IrB3 (P-6m2), (11-20) surface, 4.4 Å film | HSE06 hybrid DFT | theoretical band gap: 0.00 eV
Ti6C3O2 (#12) | BLYP | volume: 11.3 Å³/atom